Simulation summary

Formula & Space group & System & Theory & Remark & Result \\
\hline
ordered Sn0.5Ge0.5 & P63/mmc & - & PBEsol & - & N(E) within ~0.2 eV of E_F 0.518 states/eV per atom \\
Mn2PBr & P3m1 & - & rev-vdW-DF2 & doubtful & N(E) within ~0.2 eV of E_F 0.526 states/eV per atom; spin polarization near the Fermi level -44.21 % \\
L12 NbZn3 & Pm-3m & - & r2SCAN & - & N(E) within ~0.2 eV of E_F 0.328 states/eV per atom; mean Fermi speed 5.743 10⁵ m/s; polycrystalline shear modulus in the Voigt-Reuss-Hill approximation 79.71 GPa; E_Hill 199.9 GPa; elastic stiffness coefficient c11 214.1 GPa; elastic stiffness coefficient c12 95.89 GPa \\
ordered MnS0.5Te0.5 & P3m1 & at 1.5 GPa & PBE & doubtful & N(E) within ~0.2 eV of E_F 0.575 states/eV per atom; spin polarization near the Fermi level -57.37 % \\
B2 ScAg & Pm-3m & - & WC & - & N(E) within ~0.2 eV of E_F 0.832 states/eV per atom; mean Fermi speed 4.425 10⁵ m/s \\
TiNbCo6 & P4/mmm & +1.5% (001) biaxial strain, out-of-plane dimension fixed & r2SCAN & - & N(E) within ~0.2 eV of E_F 0.841 states/eV per atom; strain energy per atom 7.885 meV atom⁻¹; average in-plane stress (tensile positive) 7.702 GPa \\
ordered Ta0.8Nb0.2C & R-3m & under uniaxial strain of -3% in the [0001] direction & PBEsol & - & N(E) within ~0.2 eV of E_F 0.355 states/eV per atom \\
PtPdSi & F-43m & - & PBE & - & N(E) within ~0.2 eV of E_F 0.477 states/eV per atom; mean Fermi speed 6.266 10⁵ m/s \\
AuIn3 & C2/m & - & PW91 & - & N(E) within ~0.2 eV of E_F 0.446 states/eV per atom \\
SiC & Cm & - & PBEsol & - & N(E) within ~0.2 eV of E_F 0.225 states/eV per atom \\
CrCoSeTe & P3m1 & - & r2SCAN & - & N(E) within ~0.2 eV of E_F 0.212 states/eV per atom; mean Fermi speed 3.921 10⁵ m/s; spin polarization near the Fermi level 96.88 %; maximum local spin moment 3.513 μ_B \\
Ni4AgCuSn2 & R-3m & ε_biax = +0.75% in the (10-10) plane & PBE & - & N(E) within ~0.2 eV of E_F 0.562 states/eV per atom; strain energy per atom 0.710 meV atom⁻¹; average in-plane stress (tensile positive) 1.055 GPa \\